DFT results

ordered Hf₀.₅Zr₀.₅Se₂ (C2/m), 2D sheet, 2 layers
functional: HSE06@PBE
calculated bandgap energy: 1.3 eV

SnO2 (P3221), (0001) surface, 8.4 Å film
functional: HSE06@PBE
calculated bandgap energy: 3.5 eV
observed: bulk SnO2 (P42/mnm): band gap = 3.47 eV (298 K)

GeSc2S4 (I-4m2)
functional: r2SCAN meta-GGA
calculated bandgap energy: 0.6 eV

Na2MgCl4 (Pbam)
functional: HSE06@PBE
calculated bandgap energy: 6.4 eV